First-principles data

the first intermediate in the aqueous cleavage of the Si-Ge bond of SiH(GeH3)F-GeH3 (a cluster model of SiGe) by F⁻, 3 further explicit waters, etchant at 1 mol/L, associative path; at this point: adduct
functional: B3LYP-D4/C-PCM
Si–Ge(leaving group) distance: 2.396 Å

first saddle point along the Si–Ge bond-breaking path for SiH2(GeH3)-GeH3 (SiGe cluster model) + F⁻ in water, 3 further explicit waters, etchant at 1 mol/L, associative path; at this point: Si-F forms
functional: B3LYP-D4/C-PCM
Si–Ge(leaving group) distance: 2.458 Å
absolute value of the imaginary frequency: 95 cm-1
Si···F distance for the bond being formed: 2.135 Å
angle between the forming bond and the leaving-group bond: 178 °

first transition state for Si–Ge bond cleavage in SiH(SiH3)2-GeH3 (SiGe cluster model) by HF in water, 3 further explicit waters, etchant at 1 mol/L, associative path; at this point: Si-F forms and 2 H transfers
functional: B3LYP-D4/C-PCM
Si–Ge(leaving group) distance: 2.560 Å
absolute value of the imaginary frequency: 424 cm-1
Si···F distance for the bond being formed: 1.904 Å
angle between the forming bond and the leaving-group bond: 176 °

third intermediate in the aqueous cleavage of the Si-Ge bond of SiH2(GeH3)-GeH3 (a cluster model of SiGe) by HF2⁻, 3 further explicit waters, etchant at 1 mol/L, associative path; at this point: with the bond broken and a new group on the center
functional: B3LYP-D4/C-PCM
Si–Ge(leaving group) distance: 4.376 Å